Q: What does r²SCAN give for rhombohedral C1 Mo1 Ti1 in R3̄m (at the lattice parameters of TiNbC)?
A: The electronic density of states near the Fermi level (within about 0.2 eV) is 0.895 states/eV per atom, the direction-averaged Drude plasma frequency is 2.827 eV, the ħω_p,ab is 3.097 eV, the unscreened plasma frequency along c is 2.191 eV, the orientationally averaged ρλ figure of merit is 14.41 10⁻¹⁶ Ω m² and the basal-plane ρλ is 12.52 10⁻¹⁶ Ω m².

Q: What does LDA give for trigonal Te2 V1 in P3̄m1 (under +2.4% shear between [11̄00] and [0001])?
A: The electronic density of states near the Fermi level (within about 0.2 eV) is 0.845 states/eV per atom, the Fermi-surface average of v_F is 3.039 10⁵ m/s, the largest local spin magnetic moment μ_spin is 0.000 μ_B and the near-E_F spin polarization is 34.93 %.